Crystal & Symmetry & System & Theory & Remark & Result \\
\hline
(Ni0.125Mg0.875)2GeO4 & Fd-3m & statistically disordered mixed crystal & r2SCAN+U & - & average first-neighbour Ni–O interatomic distance 2.07 Å; average first-neighbour Mg–O interatomic distance 2.06 Å \\
hafnon (hafnium(IV) silicate) & - & F–La complex (FO–LaHf) & HSE06 & the host may rearrange around F_O–La_Hf(-2) & total magnetic moment in charge state -2 0 μB \\
Cu2HgSnSe3S & Cm & Er on Hg's site, in the growth that favours it most & r2SCAN with HSE06 band edges & - & ΔEf(q = +1) with the Fermi energy at the VBM 0.88 eV; ΔEf(q = 0) with the Fermi energy at the VBM 1.28 eV \\
TiTe5 (041) surface & Cmcm & Te termination above Te, half a plane of Ti, Te, 2 Te, Te and 2 Te & r2SCAN+rVV10 & - & surface relaxation Δz of the outer Te atoms (relative to the slab center, outward positive) 0.04 Å \\